Computed values

HSEsol gives Lu12Zr11PO41N (Cm) a volumetric mass density of 6.32 g/cm3 and an E_compound − E_competing phases of 145 meV/atom.

DFT (r2SCAN) predicts that gadolinium metaborate (R3) has a volumetric mass density of 5.76 g/cm3, an E_compound − E_competing phases of 52 meV/atom and an E_coh of 6.86 eV atom⁻¹.

r2SCAN+rVV10 gives garnet-type Sr3In2Ge3O12 a volumetric mass density of 5.64 g/cm3, an E_compound − E_competing phases of -41 meV/atom and an E_coh of 5.32 eV atom⁻¹.

DFT (r2SCAN) predicts that Rb3Bi7O9Se3 (P63) has a volumetric mass density of 5.77 g/cm3, an E_compound − E_competing phases of 32 meV/atom and an E_coh of 3.54 eV atom⁻¹.

DFT (r2SCAN) predicts that Sc5B4N2H2 (R-3m) has a volumetric mass density of 3.75 g/cm3, an E_compound − E_competing phases of 23 meV/atom, an E_coh of 5.78 eV atom⁻¹ and a N(EF) of 0.28 per eV per atom.

DFT (r2SCAN) gives Mg2Ta2W4Ru3 (I4/mmm) a volumetric mass density of 13.46 g/cm3, an E_compound − E_competing phases of 114 meV/atom, an E_coh of 6.52 eV atom⁻¹ and a N(EF) of 0.58 per eV per atom.

DFT (r2SCAN) predicts that ScPt5Te2 (I4/mmm) has a volumetric mass density of 12.88 g/cm3, an E_coh of 5.39 eV atom⁻¹ and a N(EF) of 0.406 per eV per atom.

r2SCAN+U predicts that Ni8Co3Mn3O16 (C2/m) has a volumetric mass density of 5.97 g/cm3 and an E_compound − E_competing phases of 29 meV/atom.

DFT (r2SCAN) gives BaCuGa (C2/m) a volumetric mass density of 5.48 g/cm3, an E_compound − E_competing phases of 33 meV/atom, an E_coh of 3.23 eV atom⁻¹ and a N(EF) of 0.66 per eV per atom.

DFT (r2SCAN) gives Zr3Ge2As (I-4m2) a volumetric mass density of 7.07 g/cm3, an E_compound − E_competing phases of 36 meV/atom, an E_coh of 5.61 eV atom⁻¹ and a N(EF) of 0.53 per eV per atom.

DFT (r2SCAN) predicts that ordered Na0.75Li0.25PO3 (C2) has a volumetric mass density of 2.66 g/cm3, an E_compound − E_competing phases of 19 meV/atom and an E_coh of 5.02 eV atom⁻¹.

DFT (r2SCAN) predicts that Lu2ZrO5 (Cmcm) has a volumetric mass density of 7.24 g/cm3, an E_compound − E_competing phases of 37 meV/atom and an E_coh of 7.36 eV atom⁻¹.

DFT (r2SCAN) predicts that SrZr4N6 (Cmcm) has a volumetric mass density of 6.03 g/cm3, an E_compound − E_competing phases of -41 meV/atom and an E_coh of 6.59 eV atom⁻¹.

r2SCAN+rVV10 predicts that BiGeTe3 (R-3) has a volumetric mass density of 6.51 g/cm3, an E_compound − E_competing phases of -30 meV/atom and an E_coh of 3.02 eV atom⁻¹.

r2SCAN+U gives SrNiSi4O10 (P4/ncc) (NM calculation) a volumetric mass density of 3.31 g/cm3.

r2SCAN+rVV10 gives Mo2O3(AsO4)2 (P4/n) a volumetric mass density of 3.91 g/cm3, an E_compound − E_competing phases of 110 meV/atom and an E_coh of 4.89 eV atom⁻¹.

r2SCAN+rVV10 predicts that CuIrTe2 (R-3m) has a volumetric mass density of 10.03 g/cm3, an E_compound − E_competing phases of 123 meV/atom, an E_coh of 4.32 eV atom⁻¹ and a N(EF) of 0.18 per eV per atom.

DFT (r2SCAN) predicts that NiHf3S6 (P31m) has a volumetric mass density of 6.54 g/cm3 and an E_coh of 5.77 eV atom⁻¹.

DFT (r2SCAN) predicts that AgCuO2 (R-3m) has a volumetric mass density of 7.22 g/cm3, an E_compound − E_competing phases of -48 meV/atom and an E_coh of 3.62 eV atom⁻¹.

DFT (r2SCAN) predicts that Sc3CrC3 (Cmcm) has a volumetric mass density of 3.95 g/cm3, an E_compound − E_competing phases of 20 meV/atom, an E_coh of 6.01 eV atom⁻¹ and a N(EF) of 0.34 per eV per atom.

DFT (r2SCAN) predicts that NiCuSn2 (P-3m1) has a volumetric mass density of 8.43 g/cm3, an E_compound − E_competing phases of 11 meV/atom, an E_coh of 3.88 eV atom⁻¹ and a N(EF) of 0.37 per eV per atom.

DFT (r2SCAN) gives Sr2CaTi3O9 (P4/mmm) a volumetric mass density of 4.74 g/cm3, an E_compound − E_competing phases of 23 meV/atom and an E_coh of 6.44 eV atom⁻¹.

DFT (r2SCAN) gives Ni3In2Bi (P6/mmm) a volumetric mass density of 9.50 g/cm3, an E_compound − E_competing phases of 72 meV/atom, an E_coh of 3.58 eV atom⁻¹ and a N(EF) of 0.47 per eV per atom.

DFT (r2SCAN) predicts that ordered Ba0.5Sr0.5TiO3 (P4/mmm) has a volumetric mass density of 5.61 g/cm3, an E_compound − E_competing phases of 5 meV/atom and an E_coh of 6.45 eV atom⁻¹.